{"compound": "BaMg(SO4)2", "space_group": "R-3", "method": "DFT-HSE06", "calculated direct gap Eg^dir [eV]": 8.23, "calculated E_gap with SO coupling [eV]": 8.15}
{"compound": "K2LiAl3F12", "space_group": "R-3m", "method": "DFT-HSE06", "calculated direct gap Eg^dir [eV]": 9.18, "calculated E_gap with SO coupling [eV]": 8.96}